Q: What does rev-vdW-DF2//r2SCAN+rVV10 give for the reaction O-[C3H9Si]* + Hf(NMe2)4 → O-Hf(NMe2)3* + [C3H9Si]NMe2 (Hf(NMe2)4 = tetrakis(dimethylamido)hafnium) at a full inhibitor layer of (dimethylamino)trimethylsilane (bound by SiMe3(NMe2) → SiC3H9* + C2H6N*; 0.8 per nm²) on clean amorphous HfO2 (A = 1.19 nm² per cell) (remark: not checked against measurements; one patch of a glass that a learned potential made)?
A: The ΔE‡ relative to the separated reactants is -0.27 eV, the activation energy Ea referenced to the adsorbed state is 1.18 eV, the reaction energy from the separated reactants to the adsorbed products is -1.67 eV and the reaction energy including product desorption, relative to the separated reactants is -0.91 eV.

Q: What does optB88-vdW//r2SCAN+rVV10 give for the reaction [C4H9S]* + LaCp3 → C5H5* + [C4H9S]La(C5H5)2 (LaCp3 = tris(cyclopentadienyl)lanthanum) at a full inhibitor layer of butanethiol (bound by BuSH → C4H9S* + ½ H2; 6.1 per nm²) on clean W(110) surface (A = 1.48 nm² per cell) (remark: not checked against measurements; an inhibitor lifts off the surface, over an unknown barrier; from a constrained structure, not a true saddle)?
A: The ΔE‡ relative to the separated reactants is 7.29 eV and the activation energy Ea referenced to the adsorbed state is 8.11 eV.

Task: estimate the optB88-vdW//r2SCAN+rVV10 result for the reaction Ru(tmm)(CO)3 → Ru(CO)3* + tmm* (Ru(tmm)(CO)3 = tricarbonyl(trimethylenemethane)ruthenium) at a full inhibitor layer of 1,2,4-triazole (bound by triazole → C2H2N3* + ½ H2; 5.4 per nm²) on clean Cu(111) surface (A = 1.48 nm² per cell) (remark: not checked against measurements; a lower path may exist; from a constrained structure, not a true saddle; the inhibitors move aside, over an unknown barrier).
Answer: ΔE‡ relative to the separated reactants 1.50 eV, activation energy Ea referenced to the adsorbed state 2.08 eV and change in transition-state energy on inhibition, inhibited minus uninhibited, most favourable site on each surface 1.60 eV